PET-MAD-S 1.6+D3(BJ) (machine-learned potential) predicts that NbP$_4$Ta$_3$ in C2, #5 has a formation energy per atom of -1.08 eV/atom.
optB86b-vdW predicts that SSeSn$_2$(11$\bar{2}$0) in R$\bar{3}$m, #166 (slab thickness = 8.3 Å) has a valence band maximum below the vacuum level of 4.68 eV.
HSE06@PBE predicts that alpha-quartz silica(0001) in P3$_2$21, #154 (slab thickness = 5.5 Å) has a theoretical energy gap of 5.43 eV. In experiments on bulk SiO2 (quartz, P3121), the band gap is 9.0 eV (approximate).
GGA-PBE gives the (100) surface of FeCoN in Pmn21 (5.6 Å film) a net spin moment of 0.81 μB per atom.
MS2 predicts that a 2D sheet of SbSe$_3$Sr has a valence band maximum below the vacuum level of 6.15 eV.
GGA-PBE predicts that KNiS$_2$(001) in C2/c, #15 (slab thickness = 7.6 Å) has a workfunction of 4.86 eV.
DFT-LDA predicts that the (11-20) surface of WSiC2 in P3m1 (6.2 Å film) (remark: doubtful: it includes the strain energy of another functional's geometry) has a specific surface energy of 2.45 J/m^2.
r²SCAN predicts that a 2D sheet of 1T-tin diselenide (4-layer) has a harmonic average of the effective mass of holes over crystal directions of 1.114 m_e.
GGA-PBEsol predicts that GeSb$_2$Sn(11$\bar{2}$0) in R3m, #160 (slab thickness = 7.3 Å) has a theoretical energy gap of 0.00 eV.
GGA-PBEsol gives Co$_2$MoNb$_3$(110) in Fmm2, #42 (slab thickness = 8.5 Å) a workfunction of 4.32 eV.
GGA-PBEsol gives Al$_5$GaP$_6$ in Pmm2, #25 a theoretical energy gap of 1.50 eV.
HSE gives a (11-20) film of MgSe (about 8 Å thick, with S for the outermost Se) a valence band maximum below the vacuum level of 6.98 eV.
PW91 predicts that AuHf$_4$Zn in C2/m, #12 has a formation energy per atom of -0.31 eV/atom.
DFT-LDA predicts that half-Heusler AuScSn(110) (slab thickness = 6.9 Å) (remark: doubtful: it includes the strain energy of another functional's geometry) has a specific surface energy of 1.60 J/m^2.
GGA-PBE predicts that BiGa$_2$Sb(11$\bar{2}$0) in R3m, #160 (slab thickness = 4.5 Å) has a theoretical energy gap of 0.76 eV.
GGA-PBEsol gives the (11-20) surface of In2GaP3 in P3m1 (4.1 Å film) an average nearest-neighbor distance of 2.390 Å, a film thickness measured between the outermost atomic centers of 2.655 Å and a separation of the closest pair of atoms of 2.287 Å.